First-principles data

At the HSE06 ΔSCF on r²SCAN+rVV10 geometries level, a surface O atom (bonded to 2 Hf, and to Al of the adsorbate; level with the adsorbate-free surface's top heavy atom) beside intact adsorbed AlMe2(OiPr) on clean (-111) face of HfO$_2$ in the monoclinic phase (adsorption density 0.76 nm⁻²) (remark: its lab check passed, but had no case like this) shows an O 1s binding energy (referenced to the vacuum level of the adsorbate-free surface, calibrated to one measured line) of 535.32 eV and an O 1s BE shift from the substrate signal of -0.16 eV.
According to HSE06 ΔSCF on r²SCAN+rVV10 geometries, a surface O atom (bonded to 2 Si, and to Mo of the adsorbate; 2.0 Å below the adsorbate-free surface's top heavy atom) beside reacted Mo(NMe2)4 (inserted into a surface Si-O bond) on amorphous SiO2 with 4.1 F per nm² (coverage 0.69 per nm²) (remark: its lab check passed, but had no case like this; one small patch, and a learned potential made the glass; the surface is metastable, as it has a lower form; other products may be lower) has an O 1s binding energy (referenced to the vacuum level of the adsorbate-free surface, calibrated to one measured line) of 538.66 eV and an O 1s BE shift from the substrate signal of -0.15 eV.